{"formula": "orthorhombic In₂GaAs₂Sb", "sg": "Pmm2", "case": "Al-for-Ga substitution (Al_Ga) (next to 4 As), 1 of 4 replaced", "xc": "MACE-MPA-0 (machine-learned potential)", "substitution energy E_sub [eV]": -0.2}